Task: estimate the RPBE result for the C-decorated (11-24)[1-100] symmetric tilt grain boundary in hcp Ru (1.55 solute atoms per nm²) (remark: the same calculation in r2SCAN missed its lab check).
Answer: ΔE_seg of the lowest-energy segregation site vs. the most stable bulk Ru site (negative = favourable) -1.26 eV